DFT results

With DFT-HSE06, we obtain for the B 1s core level of BN in F-43m a core-level binding energy referenced to the VBM of 188.14 eV.
With DFT-HSE06, we obtain for the chromium 2p3/2 core state in β-CrAsO4 a core-level binding energy referenced to the VBM of 573.63 eV.
Calculations on the Ba 3d core level of Ba3V4O13 in C2/c (reference: barium, in space group 229) with DFT-r2SCAN yield a core-level binding energy referenced to the VBM of 777.89 eV, a ΔBE of -2.61 eV, an initial-state contribution to the binding energy shift of -4.84 eV and a core-hole screening contribution to the binding energy shift of 2.23 eV.
With r2SCAN+U, we obtain for the manganese 2p3/2 core state in crednerite CuMnO2 a core-level binding energy referenced to the VBM of 642.24 eV.
With DFT-r2SCAN, we obtain for the oxygen 1s core state in cubic LaAlO3 (reference: IrO2, in space group 136) a core-level binding energy referenced to the VBM of 528.10 eV, a ΔBE of -1.90 eV, an initial-state contribution to the binding energy shift of -3.75 eV and a core-hole screening contribution to the binding energy shift of 1.85 eV.
With DFT-HSE06, we obtain for the tin 3d5/2 core state in O8 P2 Sn1 Zr1 in #12 a core-level binding energy referenced to the VBM of 482.77 eV.
With DFT-r2SCAN, we obtain for the O 1s core level of GaVO4 in Cmcm (reference: IrO2, in space group 136) a core-level binding energy referenced to the VBM of 528.18 eV, a ΔBE of -1.82 eV, an initial-state contribution to the binding energy shift of -3.16 eV and a core-hole screening contribution to the binding energy shift of 1.34 eV.
Calculations on the copper 2p3/2 core state in wurtzite-stannite Cu2MgSiS4 with DFT-HSE06 yield a core-level binding energy referenced to the VBM of 929.45 eV.
With DFT-r2SCAN, we obtain for the O 1s core level of Ruddlesden-Popper Sr2SnO4 in I4/mmm (reference: IrO2, in space group 136) a core-level binding energy referenced to the VBM of 527.95 eV, a ΔBE of -2.05 eV, an initial-state contribution to the binding energy shift of -3.72 eV and a core-hole screening contribution to the binding energy shift of 1.67 eV.
Calculations on the silicon 2p3/2 core state in monoclinic La2SiO5 with DFT-HSE06 yield a core-level binding energy referenced to the VBM of 98.11 eV.
With DFT-HSE06, we obtain for the oxygen 1s core state in layered perovskite Sr2TiO4 a core-level binding energy referenced to the VBM of 526.18 eV.
With DFT-r2SCAN, we obtain for the sulfur 2p core state in Ag2 Ge1 S3 in #36 (reference: 2H-TaS2, in space group 194) a core-level binding energy referenced to the VBM of 161.65 eV, a ΔBE of 0.84 eV, an initial-state contribution to the binding energy shift of 0.41 eV and a core-hole screening contribution to the binding energy shift of 0.43 eV.
With DFT-r2SCAN, we obtain for the selenium 3d core state in S9 Sb8 Se3 in #2 (reference: 2H-NbSe2, in space group 194) a core-level binding energy referenced to the VBM of 53.17 eV, a ΔBE of 0.07 eV, an initial-state contribution to the binding energy shift of -0.08 eV and a core-hole screening contribution to the binding energy shift of 0.15 eV.
Calculations on the fluorine 1s core state in hexagonal tungsten bronze-type AlF3 with DFT-HSE06 yield a core-level binding energy referenced to the VBM of 680.43 eV.
With DFT-HSE06, we obtain for the Y 3d5/2 core level of Y6MoO12 in R-3 a core-level binding energy referenced to the VBM of 152.90 eV.
With DFT-r2SCAN, we obtain for the oxygen 1s core state in O2 Se1 in #135 (reference: IrO2, in space group 136) a core-level binding energy referenced to the VBM of 529.11 eV, a ΔBE of -0.89 eV, an initial-state contribution to the binding energy shift of -2.40 eV and a core-hole screening contribution to the binding energy shift of 1.51 eV.
Calculations on the sulfur 2p3/2 core state in monoclinic Cu2GeS3 with DFT-HSE06 yield a core-level binding energy referenced to the VBM of 161.74 eV.
With DFT-HSE06, we obtain for the sulfur 2p3/2 core state in stibnite Sb2S3 a core-level binding energy referenced to the VBM of 160.33 eV.
With DFT-HSE06, we obtain for the strontium 3d5/2 core state in Ir1 O6 Sr4 in #167 a core-level binding energy referenced to the VBM of 130.68 eV.
With DFT-HSE06, we obtain for the phosphorus 2p3/2 core state in As1 Mg1 P1 Si1 in #9 a core-level binding energy referenced to the VBM of 127.71 eV.
Calculations on the strontium 3d5/2 core state in Ba1 O5 Sr4 in #12 with DFT-HSE06 yield a core-level binding energy referenced to the VBM of 129.39 eV.
Calculations on the aluminum 2p3/2 core state in Al2 Ba1 O4 in #182 with DFT-HSE06 yield a core-level binding energy referenced to the VBM of 70.25 eV.
Calculations on the lead 4f7/2 core state in orthorhombic perovskite PbZrO3 in #55 with DFT-HSE06 yield a core-level binding energy referenced to the VBM of 134.94 eV.
Calculations on the strontium 3d core state in O9 Sr1 V4 in #85 (reference: strontium, in space group 225) with DFT-r2SCAN yield a core-level binding energy referenced to the VBM of 132.84 eV, a ΔBE of -1.36 eV, an initial-state contribution to the binding energy shift of -3.21 eV and a core-hole screening contribution to the binding energy shift of 1.85 eV.
With DFT-HSE06, we obtain for the O 1s core level of Gd2Mo3O12 in P-421m a core-level binding energy referenced to the VBM of 526.57 eV.
With DFT-r2SCAN, we obtain for the calcium 2p core state in magnetoplumbite-type CaAl12O19 (reference: calcium, in space group 225) a core-level binding energy referenced to the VBM of 345.42 eV, a ΔBE of -0.78 eV, an initial-state contribution to the binding energy shift of -3.42 eV and a core-hole screening contribution to the binding energy shift of 2.64 eV.
With DFT-r2SCAN, we obtain for the Ge 3d core level of orthorhombic CuGeO3 in Pmma (reference: germanium, in space group 227) a core-level binding energy referenced to the VBM of 29.80 eV, a ΔBE of 0.44 eV, an initial-state contribution to the binding energy shift of -0.55 eV and a core-hole screening contribution to the binding energy shift of 0.99 eV.
Calculations on the silver 3d core state in 3R-AgRhO2 (reference: silver, in space group 225) with DFT-r2SCAN yield a core-level binding energy referenced to the VBM of 367.89 eV, a ΔBE of -0.41 eV, an initial-state contribution to the binding energy shift of -0.81 eV and a core-hole screening contribution to the binding energy shift of 0.40 eV.
With DFT-r2SCAN, we obtain for the As 3d core level of chalcopyrite MgSiAs2 in I-42d (reference: arsenic, in space group 166) a core-level binding energy referenced to the VBM of 40.06 eV, a ΔBE of -1.64 eV, an initial-state contribution to the binding energy shift of -2.13 eV and a core-hole screening contribution to the binding energy shift of 0.50 eV.
With DFT-r2SCAN, we obtain for the silicon 2p core state in Ag6 O8 S1 Si1 in #141 (reference: silicon, in space group 227) a core-level binding energy referenced to the VBM of 100.12 eV, a ΔBE of 1.33 eV, an initial-state contribution to the binding energy shift of 0.04 eV and a core-hole screening contribution to the binding energy shift of 1.29 eV.
Calculations on the tellurium 3d core state in As1 Cu1 In2 Te2 in #119 (reference: NiTe2, in space group 164) with DFT-r2SCAN yield a core-level binding energy referenced to the VBM of 572.84 eV, a ΔBE of 0.22 eV, an initial-state contribution to the binding energy shift of -0.60 eV and a core-hole screening contribution to the binding energy shift of 0.82 eV.
With DFT-HSE06, we obtain for the barium 3d5/2 core state in Ba3 Lu2 O6 in #139 a core-level binding energy referenced to the VBM of 773.64 eV.